Task: estimate the HISS result for ZrTiSe₂Te₂ (P3m1).
Answer: calculated band gap 0.0 eV